{"formula": "interstitial iron close to the interface of SiO₂ with the (001) face of silicon (model 2)", "case": "depth 1.5 Å in Si (interface 1), bonded to 4 O in charge state +2 and to 6 Si in charge state -2", "xc": "TASK", "remark": "one site in one model; includes a wider rearrangement of the stack; the defect moves or rebonds away from this site; a charge may be bound only by the small cell", "transition level above valence band of Si (+1/0) [eV]": 0.04}
{"formula": "O_i close to the Si(001)–Si₄O₅N₂ boundary", "case": "0.1 Å from interface 1 in a-Si₄O₅N₂, bonded to 2 Si for q = 0 and to 2 Si for q = -2", "xc": "DFT-HSE06", "remark": "one site in one model; a metastable level; its rebonding leaves an atom further out short of a bond; this method missed its lab check", "transition level above valence band of Si (-1/-2) [eV]": 0.69, "transition level below conduction band of Si (-1/-2) [eV]": 0.44, "transition level above valence band of amorphous Si4O5N2 (-1/-2) [eV]": 3.17, "transition level below conduction band of amorphous Si4O5N2 (-1/-2) [eV]": 2.83}
{"formula": "interstitial H near the interfaces of HfO₂ on an interfacial SiO₂ layer on Si(001)", "case": "interface 2 (first one between SiO₂ and HfO₂), 4.8 Å into a-HfO₂, bonded to 1 O (charge +1) or 3 Hf (charge -1)", "xc": "HISS", "remark": "one site in one model; the same calculation in HSE06 missed its lab check", "transition level above valence band of Si (+1/-1) [eV]": 0.35}